Simulation summary

According to EV93, a sheet of CoC4N2H4Cl2 (Cmmm) (1 layer) has a maximum spin magnetic moment on a single atom of 2.565 μ_B.
According to HSE, TaWGe (P-62m) (remark: doubtful: it includes the strain energy of another functional's geometry) has a formation energy from the elements of -0.21 eV per atom.